Compound	Space group	System	Method	Calculated band gap [eV]
NaSrSb	F-43m	on the lattice of NaSrAs	hybrid DFT (HSE06)	2.26